| formula | space group | system | theory | remark | specific surface energy [J/m^2] |
|---|---|---|---|---|---|
| YCuP | P-6m2 | (11-20) surface, 7.8 Å film | DFT (LDA) | doubtful: it includes the strain energy of another functional's geometry | 1.80 |
| Heusler Ni₂SnZr (110) surface | - | t_film = 11.0 Å | hybrid DFT (HSE06) | doubtful: it includes the strain energy of another functional's geometry | 1.72 |
| monoclinic GaGeMg₂ (010) surface | P2₁/m | t_film = 7.9 Å | DFT (r2SCAN) | - | 0.86 |
| hexagonal BaMo₃Te₃ (0001) surface | P6₃/m | t_film = 6.8 Å | DFT (r2SCAN) | - | 0.80 |
| hexagonal Ir₃Ti (101̄1) surface | P6₃/mmc | t_film = 9.6 Å | PET-MAD-S 1.6 (machine-learned potential) | - | 3.27 |
| orthorhombic B₄Fe₃ (010) surface | Immm | t_film = 5.9 Å | DFT-PBEsol | - | 3.00 |
| cubic AtK (110) surface | Fm3̄m | t_film = 12.7 Å | TM | - | 0.22 |
| hexagonal PPtY (112̄0) surface | P6̄m2 | t_film = 12.2 Å | WC | doubtful: it includes the strain energy of another functional's geometry | 1.57 |
| monoclinic Al₅Ti₂ (100) surface | C2/m | t_film = 17.0 Å | DFT-PBEsol | - | 2.02 |
| LaCu3Ge2 | P63/mmc | (10-10) surface, 3.5 Å film | hybrid DFT (HSE06) | doubtful: it includes the strain energy of another functional's geometry | 1.14 |
| tetragonal AlRu₂Ta₃ (110) surface | P4/mmm | t_film = 6.3 Å | HSE12s+SOC | doubtful: it includes the strain energy of another functional's geometry | 2.43 |
| orthorhombic Ba₂CaS₃ (100) surface | Immm | t_film = 6.4 Å | DFT (r2SCAN) | - | 0.86 |
| Ti5Mo3 | P4/mmm | (110) surface, 9.0 Å film | PET-OMAD-S (machine-learned potential) | - | 2.06 |
| Ti3Pd7 | C2/m | (100) surface, 20.6 Å film | hybrid DFT (HSE06) | doubtful: it includes the strain energy of another functional's geometry | 1.94 |
| tetragonal Bi₄SY₅ (001) surface | I4/m | t_film = 6.1 Å | DFT-PBEsol | - | 0.51 |
| orthorhombic HNSr (001) surface | Cmcm | t_film = 16.3 Å | DFT-PBEsol | - | 0.33 |
| Ir2AuZn3 | P4/mmm | (110) surface, 8.7 Å film | hybrid DFT (HSE06) | doubtful: it includes the strain energy of another functional's geometry | 1.61 |
| ScCuOS | R-3m | (11-20) surface, 9.0 Å film | MACE-MPA-0+D3(BJ) (machine-learned potential) | - | 1.23 |
| monoclinic C₅Ta₂Zr₄ (110) surface | C2/m | t_film = 9.3 Å | MS0 | doubtful: it includes the strain energy of another functional's geometry | 2.67 |
| tetragonal CaNiRhSi₂ (100) surface | I4̄m2 | t_film = 7.9 Å | MACE-MPA-0 (machine-learned potential) | - | 1.27 |
| TaNbW6 | Imm2 | (100) surface, 7.9 Å film | hybrid DFT (HSE06) | doubtful: it includes the strain energy of another functional's geometry | 4.21 |
| tetragonal GeRu₅Si₄ (110) surface | P4/mmm | t_film = 6.2 Å | N12 | doubtful: it includes the strain energy of another functional's geometry | 1.97 |
| orthorhombic Co₂CuPt₂ (010) surface | Imm2 | t_film = 7.2 Å | DFT-PBEsol | - | 2.23 |
| tetragonal Cs₂GeI₄ (100) surface | I4/mmm | t_film = 8.7 Å | hybrid DFT (HSE06) | - | 0.12 |